DFT results

OsAsP in P2/m by DFT-HSE06 → mean Os-site bond distance (CN = 6) 2.416 Å
Pt4SiGe3 in Pm, -1% biaxial strain in the (100) plane by MACE-MPA-0 (machine-learned potential) → mean atomic volume 16.2 Å³/atom
AlAgF6 in R-3, -3% uniaxial strain along [0001] by PET-OMAD-S (machine-learned potential) → mean atomic volume 12.1 Å³/atom
CdAu5P in P4/mmm by OFR2 → density of states within about 0.2 eV of the Fermi energy 0.367 states/eV per atom
Nb2Co3Cu in R-3m, +2% biaxial strain in the (10-10) plane, other dimensions held by DFT-r2SCAN → density of states within about 0.2 eV of the Fermi energy 1.313 states/eV per atom, energy difference ΔE with respect to the unstrained lattice 16.76 meV per atom, ⟨σ_∥⟩ (tension positive) 10.05 GPa
Ni12Ag3Sn in P4/mmm by TM → density of states within about 0.4 eV of the Fermi energy 1.158 states/eV per atom, near-E_F spin polarization -47.13 %, maximum site-projected spin moment 0.553 μ_B
Ba2Ge2AsP3 in C2, +1.6% uniaxial strain along [001] by DFT-r2SCAN → energy difference ΔE with respect to the unstrained lattice 1.581 meV per atom, tension-positive uniaxial stress 1.224 GPa
Ni4AuIn in C2/m by DFT-r2SCAN → mean atomic volume 13.1 Å³/atom